Simulation summary

HSE06 on r2SCAN geometries run on underdense amorphous InGaZnO4 of density 4.75 g/cm³, Zn atom (bonded to 4 O; 3.44 Å from the defect) at an O vacancy holding one H (charge +1; as H on metal; the missing O was bonded to 2 In and 1 Ga; nearest metals Ga at 1.9 Å, In at 2.4 Å, In at 2.9 Å, Zn at 3.3 Å and Zn at 4.0 Å) (remark: such values missed their lab check; a learned potential made the glass) finished: ⁶⁷Zn quadrupole coupling C_Q (eQV_zz/h) = -32.6 MHz
LAK on r2SCAN geometries run on non-crystalline In–Ga–Zn oxide with [In]:[Ga]:[Zn] = 3:1:2, Zn atom (bonded to 5 O; 3.42 Å from the defect) at an O vacancy holding one H (charge -1; as H on metal; the missing O was bonded to 2 In and 1 Ga; nearest metals In at 2.0 Å, In at 2.3 Å, Ga at 2.4 Å, Ga at 3.0 Å and Zn at 3.5 Å) (remark: such values missed their lab check; a learned potential made the glass; metals trap two of the electrons, and in HSE06 such forms are almost never as stable as charge +1) finished: ⁶⁷Zn quadrupole coupling C_Q (eQV_zz/h) = 28.4 MHz
LAK on r2SCAN geometries run on non-crystalline In–Ga–Zn oxide with [In]:[Ga]:[Zn] = 1:3:6, Zn atom (bonded to 4 O; 3.51 Å from the defect) at an O vacancy (charge +2; the missing O was bonded to 2 Ga and 1 Zn; nearest metals Ga at 1.8 Å, Zn at 2.0 Å, Ga at 2.7 Å, Zn at 3.0 Å and Zn at 3.5 Å) (remark: such values missed their lab check; a learned potential made the glass; includes a lasting rearrangement of the glass) finished: ⁶⁷Zn quadrupole coupling C_Q (eQV_zz/h) = 28.8 MHz
DFT-r2SCAN run on non-crystalline In–Ga–Zn oxide with [In]:[Ga]:[Zn] = 1:3:2, Zn atom (bonded to 4 O at 1.97 to 2.14 Å), undefected host, quenched structure no. 5 (remark: such values missed their lab check; a learned potential made the glass) finished: ⁶⁷Zn quadrupole coupling C_Q (eQV_zz/h) = -18.2 MHz, quadrupole asymmetry parameter η = 0.66
r2SCAN with semicore states run on non-crystalline In–Ga–Zn oxide with [In]:[Ga]:[Zn] = 2:1:2, Zn atom (bonded to 4 O at 1.94 to 2.06 Å), undefected host, quenched structure no. 3 (remark: such values missed their lab check; a learned potential made the glass) finished: ⁶⁷Zn quadrupole coupling C_Q (eQV_zz/h) = 21.5 MHz
LAK on r2SCAN geometries run on In-Zn-O in the amorphous phase (In:Zn at. ratio 1:3), Zn atom (bonded to 4 O; 3.05 Å from the defect) at interstitial H (charge -1; as H on metal; nearest metals Zn at 1.7 Å, Zn at 1.8 Å, Zn at 2.5 Å, Zn at 2.6 Å and Zn at 3.0 Å) (remark: such values missed their lab check; a learned potential made the glass; usually not the lowest form at this charge; includes a lasting rearrangement of the glass) finished: ⁶⁷Zn quadrupole coupling C_Q (eQV_zz/h) = 27.5 MHz
LAK on r2SCAN geometries run on amorphous In-Ga-Zn oxide (In:Ga:Zn = 5:1:6), Zn atom (bonded to 4 O; 2.60 Å from the defect) at interstitial H (charge -1; as a hydroxyl; nearest metals Zn at 2.4 Å, Ga at 2.5 Å, Zn at 2.6 Å, In at 2.8 Å and In at 3.0 Å) (remark: such values missed their lab check; a learned potential made the glass; it may ionize in a larger cell; metals trap two of the electrons, and in HSE06 such forms are almost never as stable as charge +1) finished: ⁶⁷Zn quadrupole coupling C_Q (eQV_zz/h) = -15.2 MHz
HSE06 on r2SCAN geometries run on non-crystalline In–Ga–Zn oxide with [In]:[Ga]:[Zn] = 1:1:4, Zn atom (bonded to 4 O; 3.43 Å from the defect) at an O vacancy (charge 0; the missing O was bonded to 1 In, 1 Ga and 2 Zn; nearest metals Ga at 1.6 Å, Zn at 1.7 Å, In at 2.4 Å, Zn at 2.6 Å and Zn at 3.3 Å) (remark: such values missed their lab check; a learned potential made the glass) finished: ⁶⁷Zn quadrupole coupling C_Q (eQV_zz/h) = -19.5 MHz